Q: What does HSE06 give for a Ga vacancy near the SiO2/GaN(1-100) interface (interface 2, 1.5 Å into GaN, 4×N coordination) (remark: one site in one model; this method missed its lab check)?
A: The isotropic N-14 hyperfine coupling constant of the atom with the largest spin density, charge state -2 is 36.6 MHz.

Task: estimate the HSE06 result for a near-interface interstitial O atom in the Al2O3-on-Al0.25Ga0.75N(0001) stack (5.4 Å into the Al0.25Ga0.75N from interface 2, the N face, (000-1), of Al0.25Ga0.75N against Al2O3, bonded to 2 Al + 2 Ga at charge +2, bonded to 2 Al + 1 N at charge 0) (remark: one site in one model; the defect moves or rebonds away from this site; this method missed its lab check).
Answer: isotropic N-14 hyperfine coupling constant of the atom with the largest spin density, charge state +1 23.0 MHz